* cesium chromium triiodide (Pbcn, orthorhombic), Se on the I site (site 1 of 2), 1 out of 24: DFT (PBEsol) ΔE$_{sub}$ 0.33 eV
* Ti$_4$MgS$_8$ (R$\bar{3}$m, rhombohedral), N on the S site (3-fold site), 1 out of 32: DFT (r2SCAN) ΔE$_{sub}$ 0.70 eV
* orthorhombic calcium zirconate (Pnma, orthorhombic), Ta on the Ca site, 1 out of 8: DFT (PBEsol) ΔE$_{sub}$ 5.63 eV
* Si5C7 (Pm), Sn substituting for Si (site 5 of 5), 1 in 20: PET-OMat-S (machine-learned potential) ΔE$_{sub}$ 3.38 eV